DFT results

- LaO2 [P42/mnm, No. 136]: rSCAN (remark: doubtful: a missing or small moment may come from starting with too little spin, or none) calculated electronic band gap 0.0 eV
- Ni2Co3Fe3 [Immm, No. 71]: HSE06 ΔE_f -0.3 eV atom⁻¹
- Te4As3PSe2 [Cm, No. 8]: MACE-MPA-0+D3(BJ) (machine-learned potential) ΔE_f 0.0 eV atom⁻¹
- MoAu3 [R-3m]: r²SCAN ⟨v_F⟩ 5.440 10⁵ m/s, G_Hill 23.11 GPa, E_VRH 66.47 GPa, elastic stiffness constant C11 223.3 GPa, elastic stiffness constant C12 197.5 GPa, elastic stiffness constant C13 132.3 GPa
- CdPb3Se4 [P4/mmm, No. 123]: LDA volume 26 Å3/atom
- Zn2Hg4Se5Te [P3m1, No. 156]: PET-MAD-S 1.6 (machine-learned potential) volume 28 Å3/atom
- C20H14N2O8 [P-1, No. 2], 8 GPa: SevenNet-l3i5+D3(BJ) (machine-learned potential) (remark: without LO-TO splitting) highest Γ-point phonon frequency 3335 cm^-1
- Al4AgIrSc2 [Amm2, No. 38]: PBEsol ΔE_f -0.6 eV atom⁻¹
- C5H4F2OS2 [C2/c, No. 15], biaxial ε_∥ = +1.5%, (100) plane: HSE06+D3 distance from hydrogen to the furthest atom in its first coordination sphere 1.091 Å
- PdCs2H6 [Fm-3m, No. 225]: PBEsol electron band mass 1.03 m_e
- IrMo5 [Amm2, No. 38]: PET-OMat-S (machine-learned potential) ΔE_f 0.2 eV atom⁻¹
- TiGeO4 [I41/amd], on the lattice of ZrGeO4: PBEsol elastic stiffness constant C13 99.44 GPa, elastic stiffness constant C33 338.2 GPa, elastic stiffness constant C44 37.71 GPa, Hill-averaged Poisson ratio 0.295, polycrystalline P-wave velocity 6.309 km s⁻¹
- 10H-zinc(II) sulfide [P63mc, No. 186]: MS1 calculated minimum direct band gap 2.727 eV; vs observed: ZnS (zincblende, F-43m): band gap = 3.66 eV (300 K)
- C7H8O2Te [P-1, No. 2], 4 GPa: r2SCAN+D3(BJ) (remark: without LO-TO splitting) highest Γ-point phonon frequency 3250 cm^-1
- Hg3Ir2Sc3 [P-62m, No. 189]: HSE06 elastic stiffness constant C33 189.3 GPa, elastic stiffness constant C44 47.23 GPa, Hill-averaged Poisson ratio 0.309, polycrystalline P-wave velocity 3.844 km s⁻¹, polycrystalline shear wave velocity 2.023 km s⁻¹, θ_D from elastic constants 250.7 K
- Zn2AgMgSe4 [P1, No. 1]: r²SCAN electronic density of states near the Fermi level (within about 0.4 eV) 0.419 states/eV per atom, E − E(I-42m ordering) -8.262 meV per atom
- MnIr5Hf2 [Amm2, No. 38]: PBEsol ΔE_f -0.7 eV atom⁻¹
- ScTlSe2O8 [P-3m1]: mTASK (remark: doubtful) m_h* (harmonic average over directions) 4.992 m_e
- VSe [P63/mmc], -1.2% biaxial strain in the (10-10) plane: HSE06 (remark: not the ground state; doubtful) calculated electronic band gap 1.0 eV
- Li3Ag5 [P4/mmm, No. 123], 3 GPa: MN15-L (remark: doubtful: the run may have ended in a false, metastable or unconverged electronic or spin state) electronic density of states near the Fermi level (within about 0.2 eV) 0.317 states/eV per atom
- CdZnRh8Mg6 [Cmmm, No. 65]: PBEsol volume 15 Å3/atom
- LiEuP [P63/mmc, No. 194]: PBEsol volume 19 Å3/atom
- Po2As2Se [R-3m, No. 166]: PET-MAD-S 1.6+D3(BJ) (machine-learned potential) ΔE_f 0.1 eV atom⁻¹
- RhMnZrGe [F-43m, No. 216]: r²SCAN m_h* (harmonic average over directions) 0.293 m_e, G_Hill 88.90 GPa, E_VRH 231.9 GPa, elastic stiffness constant C11 326.4 GPa, elastic stiffness constant C12 133.0 GPa